Simulation summary

Within DFT (LDA), the calcium titanium oxide CaTiO$_{3}$ (No. 99) (on the lattice of PbTiO3) is found to have a calculated lowest direct band-gap energy E$_{dir}$ of 2.738 eV. Measurements on unstrained CaTiO3 (orthorhombic perovskite, Pnma) find a smallest direct gap of 3.5 eV (Gamma-Gamma, approximate).

HfSnSi$_{2}$O$_{8}$ (No. 119) was studied in DFT-PBE (remark: doubtful), where its m$_{h}$* (harmonic average over directions) equals 2.349 m0.